| Formula | System | Method | Remark | Result |
|---|---|---|---|---|
| Ga dangling bond (backed by three N) with added Cl near the interface of Al2SiO5 on GaN(0001) | at a depth of 0.8 Å in GaN, measured from interface 1 between its Ga face (0001) and Al2SiO5 | TASK | one site in one model; shallow levels aren't counted; a lower structure may be missing; the passivant also bonds to other atoms | stable charge state for EF from EV to EC in GaN 0.00 e |
| the reaction Ru(chd)(CO)3* → Ru(cyclo[CH2CHCHCHCHCH])(CO)3* + H* on Ru(0001) precovered with 3.8 NH per nm² | 1.59 nm² cell, chd: 1,3-cyclohexadiene | r2SCAN+rVV10//rev-vdW-DF2 | the same calculation in rev-vdW-DF2 missed its lab check on clean surfaces' barriers | forward activation barrier from the adsorbed reactant 0.59 eV; transition-state energy relative to the gas-phase reactant -3.19 eV; ΔEa,app (covered − clean), with gas-phase reference states 0.68 eV |
| amorphous SiO2 with 4.1 OH per nm² | MoO2Cl2 adsorbed on a full inhibitor layer of pinacolborane (bound by HBpin + H* → BC6H12O2* + H2; 2.8 per nm²), 1.45 nm² cell | transition-state theory on ωB97M-V//r2SCAN+rVV10 | not checked against measurements; one patch of a glass that a learned potential made; the reference layer relaxed to a lower form; the slab has a lower form; with estimated vibrations | log10 k_des (k_des in s⁻¹) for desorption of the intact molecule at 250 °C 12.9 |
| CH3 adsorbed on Al/Ni-terminated NiAl(110) precovered with 6.4 CH per nm² | 0.94 nm² cell | optB88-vdW//rev-vdW-DF2 | the same calculation in rev-vdW-DF2 missed its lab check on clean surfaces; the layer rearranges into a lower form than its reference | adsorption energy (negative values indicate binding) -1.62 eV; adsorption energy penalty vs. the clean surface (positive = weaker binding) -0.03 eV |
| the aqueous conversion of [BaCl(H2O)7]⁺ (square antiprismatic, singlet) to [BaCl(H2O)8]⁺ (capped square antiprismatic, singlet) | balanced by liquid water | ωB97M-V/SMD//B3LYP-D4 with 12 explicit outer waters and a learned potential's vibrations | not checked against measurements; unsure by about 10 kJ/mol; a structure keeps a stray imaginary mode | change in standard Gibbs free energy at 25 °C 3.0 kJ mol⁻¹ |
| a-InGaZnO4 (cooling rate 3 K/ps) | O atom (bonded to 1 Ga and 2 Zn; to 1 Ga and 3 Zn without the defect; 2.63 Å from the defect) at an O vacancy holding one H (charge -1; as H on metal; the missing O was bonded to 2 Ga and 2 Zn; nearest metals Zn at 1.3 Å, Zn at 1.6 Å, Ga at 2.3 Å, In at 2.8 Å and Ga at 3.2 Å) | DFT (r2SCAN) | not checked against measurements; a learned potential made the glass; it may ionize in a larger cell; metals trap two of the electrons, and in HSE06 such forms are almost never as stable as charge +1; without the cell's charged background, about 0.2 eV higher per unit of positive charge; with the core hole its sign may differ | initial-state ΔBE(O 1s) vs. the O mean in the defect-free film -0.13 eV; defect-induced initial-state shift in the O 1s binding energy of the same atom -0.48 eV |
| substitutional Si on the Mo site in amorphous MoN | averaged over sites | DFT (r2SCAN) | a learned potential made the glass | Bader charge on the Si atom 2.36 e; volume of the Bader basin of Si 6.2 Å^3; magnetic moment on Si 0.0 μB; separation of the silicon atom from its closest neighbor 1.79 Å |
| second Si–N cleavage intermediate of Si(OH)3-NH2 (SiN_x cluster model) in water with OH⁻ as the attacking species | 4 further explicit waters, etchant at 1 mol/L, associative path; at this point: adduct | ωB97M-V/SMD//B3LYP-D4 | - | WBI of the Si–N bond to the leaving group 0.40; q_IAO(central Si) 1.85 e; leaving N atom charge (IAO) -0.76 e |
| bcc-Mo(110)/O/bcc-Mo(110) with an interfacial O areal density of 35.6 nm⁻² | bottom-up layer sequence, 0° between close-packed rows | r2SCAN + Landauer transport | this method missed its lab check on sharp joins of pure metals; an idealized interface; a lower structure may exist | specific resistance (resistance × area) 16.4 fΩ m²; average reflection probability R 95.0 %; Landauer conductance per unit cross-sectional area 0.05791 ×10¹⁵ S/m² |
| amorphous ternary oxide containing indium and gallium in a mole ratio of 1 to 5 | Ga atom (bonded to 4 O at 1.81 to 1.89 Å) (the higher in coupling of 2 such), quenched, defect-free, sample ID 2 | HSE06 on r2SCAN geometries | such values missed their lab check; a learned potential made the glass | ⁷¹Ga C_Q 19.2 MHz |
| Al(100) slab, initially bare, with Cl surface coverage of 9.4 atoms per square nanometre | removal of one surface atom as AlCl(g), 1.27 nm^2 surface supercell | rev-vdW-DF2//r2SCAN+rVV10 | not checked against measurements; a rebuilt layer, which a real surface needn't reach; an upper bound | E_rem, lowest value among the sites found, any ligands sourced from the surface 2.05 eV |
| amorphous InGaZnO_x (In/Ga/Zn molar ratio 5/1/3) | O atom (bonded to 2 In and 2 Zn; 3.32 Å from the defect) at an O vacancy (charge +2; the missing O was bonded to 1 Ga and 2 Zn; nearest metals Zn at 2.4 Å, Ga at 2.5 Å, Zn at 2.7 Å, Zn at 3.0 Å and Zn at 3.4 Å) | DFT (r2SCAN) | such values missed their lab check; a learned potential made the glass; includes a lasting rearrangement of the glass | ¹⁷O quadrupole coupling C_Q (eQV_zz/h) -2.43 MHz; ηQ 0.73 |
| amorphous In-Ga-Zn oxide (In:Ga:Zn = 1:1:4) | O atom (bonded to 3 In and 1 Zn; 2.76 Å from the defect) at an O vacancy holding one H (charge +1; as H on metal; the missing O was bonded to 1 In and 3 Zn; nearest metals Zn at 1.7 Å, Zn at 1.9 Å, In at 2.2 Å, Zn at 2.5 Å and Ga at 3.6 Å) | HSE06 on r2SCAN geometries | such values missed their lab check; a learned potential made the glass | ¹⁷O quadrupole coupling C_Q (eQV_zz/h) -3.05 MHz |
| single Bi adatom on a free-standing pristine 1T-PtSe2 monolayer | - | HSE06+rVV10 on r2SCAN+rVV10 geometries | not checked against measurements | penetration barrier through the sheet from the landing site 2.86 eV |
| clean Ir(111) surface | reaction MoO2Cl2 → MoO2Cl* + Cl*, simulation cell cross-section 1.02 nm² | r2SCAN+rVV10 | - | dTS(Mo–Cl) of the bond cleaved in the reaction 3.60 Å; lower bound on the imaginary frequency of the transition state 52 cm⁻¹; zero-point correction to the TS energy referenced to the separated reactants 0.00 eV |
| initially bare diamond(100), with symmetric dimers (2×1), after adsorbing 11.9 H per nm² | 1.01 nm² cell | r2SCAN+rVV10 | r2SCAN+rVV10's magnetism here may be an artefact | number of cleaved back bonds in the supercell 0.0 |